According to r2SCAN meta-GGA, an O atom (bonded to 1 Ga and 2 Zn; to 1 In, 1 Ga and 2 Zn without the defect; 3.34 Å from the defect) at an O vacancy holding one H (charge +1; as H on metal; the missing O was bonded to 2 Ga and 1 Zn; nearest metals Zn at 2.2 Å, Ga at 2.2 Å, Ga at 2.4 Å, Zn at 2.8 Å and Ga at 3.2 Å) in amorphous InGaZnO4 (remark: such values missed their lab check; a learned potential made the glass) has a ¹⁷O C_Q of 5.34 MHz and an EFG asymmetry parameter η of 0.63.